When BiTaF8 [P21/m] is calculated with r2SCAN+rVV10, the layer electron affinity is 3.67 eV, the layer thickness between outermost nuclei is 6.54 Å, the layer spacing in the crystal is 6.10 Å and the shortest contact between layers is 2.64 Å.
When GaSnICl4 [C2/m] is calculated with r2SCAN+rVV10, the layer electron affinity is 3.42 eV, the layer thickness between outermost nuclei is 3.99 Å, the layer spacing in the crystal is 5.68 Å and the shortest contact between layers is 3.33 Å.